crystal & space group & case & functional & remark & total spin magnetic moment of the cell [Bohr magnetons] & maximum local spin moment [Bohr magnetons] \\
\hline
2H-tungsten diselenide & - & Fe$_{W}$, under +4.5% of biaxial strain in the (0001) plane, 12.5% Fe & r2SCAN+rVV10 & doubtful: the moment doesn't fit the electron count, so bands are partly filled on this k-mesh & 2.297 & 2.781 \\
6H-silicon carbide & - & N$_{C}$ (site 2 of 3), 4.17% N & PBE+D3(BJ) & doubtful & 0.131 & 0.007 \\
MoWS$_4$ & P$\bar{6}$m2 & Cl$_{S}$ (next to 3 W), 1 in 16 & DFT-PBE & doubtful & 0.001 & 0.000 \\
K$_3$NbO$_8$ & I$\bar{4}$2m & Ca$_{K}$ (12-fold site), 16.7% Ca & DFT (LDA) & - & 1 & 0.223 \\
α-aluminum fluoride & - & V$_{F}$ (q = 0), 32-atom cell & DFT (LDA) & - & 1 & 0.539 \\
ZnZrI$_6$ & R3 & H$_{i}$ (q = 0), 32-atom cell & optB88-vdW & - & 0.980 & 0.262 \\
In2AlNP2 & P3m1 & neutral Al vacancy, 24-atom cell & DFT-PBEsol & doubtful & 0.012 & 0.001 \\
MgCdSn2O6 & R3 & Ag substituting for Mg, 1 in 4 & DFT-PBEsol & - & 1 & 0.402 \\